O-covered Ir(111) (0.25 ML, fcc sites, 2×2), Br atom (bonded to 3 Ir of the surface) of reacted TiBr4 (split into Br3Ti (on Ir and O) and Br (on Ir)), coverage = 0.98/nm2 | RPBE ΔSCF on r2SCAN+rVV10 geometries (remark: not checked against measurements; other products may be lower) | ΔBE(Br 3d5/2) vs. Br bonded to Ti in TiBr₄(g) (adsorbate-free surface work function Φ added) -1.39 eV
bare (010)-oriented β-Ga₂O₃ surface, Br atom (bonded to 2 Ga of the surface) of reacted HBr (split into Br (on Ga) and H (on O)), coverage = 0.73/nm2 | r2SCAN ΔSCF on r2SCAN+rVV10 geometries (remark: not checked against measurements; the surface is metastable, as it has a lower form; other products may be lower) | EB(Br 3d5/2) − EB(Br 3d5/2, Br bonded to H in HBr gas) -1.62 eV | Br 3d5/2 BE shift, initial-state part (reference: Br bonded to H in gas-phase HBr) 0.77 eV | electronic relaxation part of the bromine 3d5/2 XPS shift, referenced to Br attached to H in HBr vapour -2.39 eV